DFT results

Compound & System & Theory & Remark & Result \\
\hline
amorphous mixed oxide of indium, gallium and zinc in the atomic proportions 3:1:2 & Ga atom (bonded to 4 O at 1.82 to 1.87 Å) (the lower in coupling of 2 such), non-defective cell, melt-quench realization 5 & r²SCAN & such values missed their lab check; a learned potential made the glass & ⁷¹Ga C_Q -9.4 MHz; electric field gradient asymmetry parameter 0.45 \\
InGaZnO$_4$ in the amorphous state & Ga atom (bonded to 5 O; 3.83 Å from the defect) at an O vacancy (charge +2; the missing O was bonded to 1 In and 3 Zn; nearest metals Zn at 2.0 Å, Zn at 2.1 Å, In at 2.3 Å, Zn at 2.6 Å and In at 3.2 Å) & LAK on r2SCAN geometries & such values missed their lab check; a learned potential made the glass & ⁷¹Ga C_Q -20.2 MHz \\
amorphous In-Ga-Zn oxide (In:Ga:Zn = 1:3:2) & Ga atom (bonded to 4 O at 1.84 to 1.88 Å), defect-free, quenched sample 7 & HSE06 on r2SCAN geometries & such values missed their lab check; a learned potential made the glass & ⁷¹Ga C_Q -17.5 MHz \\
amorphous In-Ga-Zn oxide (In:Ga:Zn = 2:1:1) & Ga atom (bonded to 4 O; 3.88 Å from the defect) at interstitial H (charge +1; as a hydroxyl; nearest metals Zn at 2.3 Å, Zn at 2.3 Å, In at 2.6 Å, Ga at 2.8 Å and In at 3.0 Å) & LAK on r2SCAN geometries & such values missed their lab check; a learned potential made the glass & ⁷¹Ga C_Q 22.9 MHz \\
amorphous mixed oxide of indium, gallium and zinc in the atomic proportions 1:1:2 & Ga atom (bonded to 4 O; 2.92 Å from the defect) at interstitial H (charge +1; as a hydroxyl; nearest metals Zn at 2.5 Å, Zn at 2.6 Å, In at 2.7 Å, In at 2.8 Å and Ga at 2.9 Å) & LAK on r2SCAN geometries & such values missed their lab check; a learned potential made the glass; includes a lasting rearrangement of the glass & ⁷¹Ga C_Q 18.7 MHz \\
amorphous Ga-Zn mixed oxide with a molar Ga-to-Zn ratio of 1:2 & Ga atom (neighbours O at 1.82, 1.82 and 1.88 Å; H at 1.64 Å; nearest metal Zn at 2.80 Å; 1.64 Å from the defect) at an O vacancy holding two H (charge 0; as two H on metals; the missing O was bonded to 2 Ga and 1 Zn; nearest metals Ga at 1.8 Å, Zn at 2.0 Å, Zn at 2.5 Å, Zn at 2.6 Å and Zn at 3.5 Å) & HSE06 on r2SCAN geometries & such values missed their lab check; a learned potential made the glass; includes a lasting rearrangement of the glass; the sign means little, as η is near 1 & ⁷¹Ga C_Q 12.5 MHz; electric field gradient asymmetry parameter 0.98 \\
amorphous Ga2O3 & Ga atom (bonded to 4 O; 3.98 Å from the defect) at an O vacancy (charge +2; the missing O was bonded to 3 Ga; nearest metals Ga at 2.0 Å, Ga at 2.1 Å, Ga at 2.7 Å, Ga at 3.0 Å and Ga at 3.0 Å) & r²SCAN & such values missed their lab check; a learned potential made the glass & ⁷¹Ga C_Q -7.7 MHz; electric field gradient asymmetry parameter 0.69 \\
amorphous In-Ga mixed oxide with a molar In-to-Ga ratio of 1:2 & Ga atom (bonded to 4 O; to 5 O without the defect; 3.63 Å from the defect) at interstitial H (charge +1; as a hydroxyl; nearest metals Ga at 2.5 Å, Ga at 2.6 Å, In at 2.7 Å, Ga at 2.7 Å and In at 2.9 Å) & r²SCAN & such values missed their lab check; a learned potential made the glass; includes a lasting rearrangement of the glass & ⁷¹Ga C_Q -9.7 MHz; electric field gradient asymmetry parameter 0.25 \\
amorphous Ga-Zn oxide (Ga:Zn = 5:1) & Ga atom (bonded to 4 O; 3.60 Å from the defect) at an O vacancy (charge +2; the missing O was bonded to 2 Ga and 1 Zn; nearest metals Ga at 2.0 Å, Zn at 2.4 Å, Ga at 2.9 Å, Ga at 3.0 Å and Ga at 3.1 Å) & LAK on r2SCAN geometries & such values missed their lab check; a learned potential made the glass; includes a lasting rearrangement of the glass & ⁷¹Ga C_Q 16.3 MHz \\
amorphous mixed oxide of indium, gallium and zinc in the atomic proportions 2:3:1 & Ga atom (bonded to 4 O at 1.82 to 1.94 Å), non-defective cell, melt-quench realization 2 & r2SCAN with semicore states & such values missed their lab check; a learned potential made the glass & ⁷¹Ga C_Q -28.8 MHz \\
amorphous In-Ga mixed oxide with a molar In-to-Ga ratio of 1:1 & Ga atom (bonded to 5 O; 3.62 Å from the defect) at an O vacancy (charge +2; the missing O was bonded to 1 In and 2 Ga; nearest metals Ga at 1.9 Å, In at 2.5 Å, Ga at 2.7 Å, In at 3.4 Å and Ga at 3.5 Å) & r²SCAN & such values missed their lab check; a learned potential made the glass; includes a lasting rearrangement of the glass; the sign means little, as η is near 1 & ⁷¹Ga C_Q -12.4 MHz; electric field gradient asymmetry parameter 0.96 \\
amorphous In-Ga oxide (In:Ga = 1:5) & Ga atom (bonded to 5 O; 3.51 Å from the defect) at an O vacancy holding one H (charge -1; as H on metal; the missing O was bonded to 1 In and 3 Ga; nearest metals Ga at 1.5 Å, Ga at 2.1 Å, Ga at 2.1 Å, In at 2.3 Å and In at 3.5 Å) & r²SCAN & such values missed their lab check; a learned potential made the glass; metals trap two of the electrons, and in HSE06 such forms are almost never as stable as charge +1 & ⁷¹Ga C_Q -24.4 MHz; electric field gradient asymmetry parameter 0.20 \\
amorphous mixed oxide of indium, gallium and zinc in the atomic proportions 1:2:1 & Ga atom (bonded to 4 O; 3.72 Å from the defect) at an O vacancy holding one H (charge +1; as H on metal; the missing O was bonded to 1 In, 1 Ga and 1 Zn; nearest metals Ga at 1.7 Å, Zn at 1.9 Å, In at 2.9 Å, Zn at 3.5 Å and Ga at 3.5 Å) & HSE06 on r2SCAN geometries & such values missed their lab check; a learned potential made the glass; includes a lasting rearrangement of the glass & ⁷¹Ga C_Q -14.3 MHz \\
amorphous Ga-Zn mixed oxide with a molar Ga-to-Zn ratio of 2:1 & Ga atom (bonded to 4 O; 3.70 Å from the defect) at an O vacancy (charge 0; the missing O was bonded to 2 Ga and 2 Zn; nearest metals Ga at 1.4 Å, Ga at 1.6 Å, Zn at 2.1 Å, Zn at 2.6 Å and Ga at 3.4 Å) & HSE06 on r2SCAN geometries & such values missed their lab check; a learned potential made the glass & ⁷¹Ga C_Q 31.0 MHz \\
amorphous In-Ga oxide (In:Ga = 3:1) & Ga atom (bonded to 5 O at 1.85 to 2.07 Å), defect-free, quenched sample 1 & r2SCAN with semicore states & such values missed their lab check; a learned potential made the glass & ⁷¹Ga C_Q -17.9 MHz \\
amorphous mixed oxide of indium, gallium and zinc in the atomic proportions 1:3:6 & Ga atom (bonded to 4 O at 1.86 to 1.88 Å), non-defective cell, melt-quench realization 4 & HSE06 on r2SCAN geometries & such values missed their lab check; a learned potential made the glass & ⁷¹Ga C_Q -8.6 MHz \\